Q: What does optB88-vdW//rev-vdW-DF2 give for CO* → C* + O* on F-precovered Mo(110) (10.7 F atoms/nm²) (in-plane cell area 1.12 nm²) (remark: the same calculation in rev-vdW-DF2 missed its lab check on clean surfaces' barriers; the layer has a lower arrangement that the search missed; any barrier to entering the layer is left out)?
A: The apparent activation energy relative to the gas-phase reactant is -0.25 eV.

Q: What does RPBE//rev-vdW-DF2 give for the reaction Ru(CH3)Cp(CO)2* → Ru(CH2)Cp(CO)2* + H* on Ru(0001) precovered with 7.5 CO per nm² (in-plane cell area 1.59 nm²)?
A: The apparent activation energy relative to the gas-phase reactant is 1.88 eV and the change in apparent activation energy relative to the clean surface, both measured from the gas phase is 1.90 eV.